r²SCAN+rVV10 predicts that RbHgCl (P4/nmm) has a mean atomic volume of 32.1 A^3/atom.